[DFT-PBE] Ba2TiSnO6 in P4/mmm, -1.2% uniaxial strain along [001]: energy difference ΔE with respect to the unstrained lattice = 1.472 meV per atom, uniaxial stress (tension positive) = -2.717 GPa
[PET-OMAD-S (machine-learned potential)] Re3N in P-6m2, +1% biaxial strain in the (11-20) plane: energy difference ΔE with respect to the unstrained lattice = 5.367 meV per atom, mean in-plane normal stress in the tension-positive convention = 7.122 GPa
[PET-OMat-S (machine-learned potential)] BaSrHf2O6 in P4/mmm, +3% biaxial strain in the (001) plane: energy difference ΔE with respect to the unstrained lattice = 26.78 meV per atom, mean in-plane normal stress in the tension-positive convention = 9.232 GPa
[DFT (LDA)] InAl2N3 in P3m1, -3% biaxial strain in the (0001) plane: energy difference ΔE with respect to the unstrained lattice = 26.95 meV per atom, mean in-plane normal stress in the tension-positive convention = -12.79 GPa
[PET-MAD-S 1.6 (machine-learned potential)] hexagonal antiperovskite NaBa3N, +4.5% shear strain between [0001] and [1-100]: energy difference ΔE with respect to the unstrained lattice = 0.875 meV per atom, shear stress τ = 0.152 GPa
[DFT-PBEsol] BaPbZr2O6 in I4mm, -0.5% uniaxial strain along [100]: energy difference ΔE with respect to the unstrained lattice = 0.266 meV per atom, uniaxial stress (tension positive) = -1.020 GPa
[DFT-PBEsol] ordered AlP0.5As0.5 in P3m1, -0.8% uniaxial strain along [0001]: energy difference ΔE with respect to the unstrained lattice = 0.633 meV per atom, uniaxial stress (tension positive) = -1.137 GPa
[DFT-PBEsol] zinc blende InAs in F-43m, +2% uniaxial strain along [001]: energy difference ΔE with respect to the unstrained lattice = 1.624 meV per atom, uniaxial stress (tension positive) = 0.967 GPa
[PET-OMat-S (machine-learned potential)] LiNbO3-type LiTaO3, -1.5% biaxial strain in the (0001) plane: energy difference ΔE with respect to the unstrained lattice = 3.551 meV per atom, mean in-plane normal stress in the tension-positive convention = -3.548 GPa
[PET-OMat-S (machine-learned potential)] BeZnSeTe in P3m1, +1.5% biaxial strain in the (0001) plane, other dimensions held: energy difference ΔE with respect to the unstrained lattice = 4.260 meV per atom, mean in-plane normal stress in the tension-positive convention = 1.893 GPa
[PET-OMat-S (machine-learned potential)] Co3Ni3Cu2 in Pmm2, +2% biaxial strain in the (100) plane, other dimensions held: energy difference ΔE with respect to the unstrained lattice = 10.99 meV per atom, mean in-plane normal stress in the tension-positive convention = 7.582 GPa
[DFT-PBEsol] rock salt SnSe in Fm-3m, -0.8% biaxial strain in the (001) plane: energy difference ΔE with respect to the unstrained lattice = 1.932 meV per atom, mean in-plane normal stress in the tension-positive convention = -1.324 GPa
[MACE-MPA-0 (machine-learned potential)] Sr2HfRuO6 in P4/mcc, +2.4% biaxial strain in the (001) plane: energy difference ΔE with respect to the unstrained lattice = 11.78 meV per atom, mean in-plane normal stress in the tension-positive convention = 5.751 GPa
[PET-OMat-S (machine-learned potential)] WSSe, nanosheet, +1.5% uniaxial strain along a shortest lattice vector: energy difference ΔE with respect to the unstrained lattice = 2.438 meV per atom, uniaxial stress (tension positive) = 1.669 N/m
[PET-OMat-S (machine-learned potential)] Li2Al2SiGe3O12 in P1, +1.6% uniaxial strain along [100], other dimensions held: energy difference ΔE with respect to the unstrained lattice = 1.851 meV per atom, uniaxial stress (tension positive) = 3.345 GPa
[DFT-PBE] Sc5GaN6 in C2/m, +3% shear strain between [001] and [010]: energy difference ΔE with respect to the unstrained lattice = 3.434 meV per atom, shear stress τ = 3.257 GPa
[DFT (LDA)] Janus SnSSe, -0.75% biaxial strain in the (0001) plane: energy difference ΔE with respect to the unstrained lattice = 1.203 meV per atom, mean in-plane normal stress in the tension-positive convention = -1.045 GPa
[MACE-MPA-0 (machine-learned potential)] Ti2NbCo8Cu in Pmm2, -1% biaxial strain in the (001) plane: energy difference ΔE with respect to the unstrained lattice = 1.955 meV per atom, mean in-plane normal stress in the tension-positive convention = -2.563 GPa
[BLYP] HfSiTe, nanosheet, +0.5% biaxial strain in its plane: energy difference ΔE with respect to the unstrained lattice = 0.566 meV per atom, avg. in-plane σ2D (tension > 0) = 0.875 N/m
[DFT-PBE] tetragonal BaTiO3, +1.5% biaxial strain in the (001) plane, other dimensions held: energy difference ΔE with respect to the unstrained lattice = 6.120 meV per atom, mean in-plane normal stress in the tension-positive convention = 4.969 GPa
[rSCAN] ordered TlCl0.5I0.5, nanosheet, +3% biaxial strain in its plane: energy difference ΔE with respect to the unstrained lattice = 7.528 meV per atom, avg. in-plane σ2D (tension > 0) = 0.684 N/m
[PET-MAD-S 1.6 (machine-learned potential)] ordered PdGe0.5Si0.5 in Pmc2_1, +1.8% shear strain between [001] and [100]: energy difference ΔE with respect to the unstrained lattice = 1.009 meV per atom, shear stress τ = 1.210 GPa
[MACE-MPA-0 (machine-learned potential)] CoPt7Ni6 in C2/m, +1% uniaxial strain along [001]: energy difference ΔE with respect to the unstrained lattice = 0.821 meV per atom, uniaxial stress (tension positive) = 1.970 GPa
[PET-MAD-S 1.6 (machine-learned potential)] TaVRe in Imma, +2% uniaxial strain along [001], other dimensions held: energy difference ΔE with respect to the unstrained lattice = 7.209 meV per atom, uniaxial stress (tension positive) = 7.337 GPa